DFT results

## hexagonal CuS
DFT-HSE06 results
remark: the same as without the splitting, since it is a metal in HSE06
highest phonon frequency as q → 0 including the nonanalytic term: 511 cm-1

## zircon-type TbPO$_{4}$
revPBE+D3 results
highest phonon frequency as q → 0 including the nonanalytic term: 1149 cm-1